Simulation summary

Compound	System	Functional	Remark	Transition level above valence band of monoclinic ZrO2 (+1/0) [eV]	Transition level below conduction band of monoclinic ZrO2 (+1/0) [eV]	Transition level above valence band of amorphous SiO2 (+1/0) [eV]	Transition level below conduction band of amorphous SiO2 (+1/0) [eV]
vacant O site near the interface of (001)-oriented monoclinic ZrO₂ on amorphous SiO₂	0.5 Å from interface 2 on the monoclinic ZrO₂ side, 1 Si + 2 Zr neighbours	HSE06	one site in one model; a metastable level; this method missed its lab check	3.41	1.80	4.03	3.44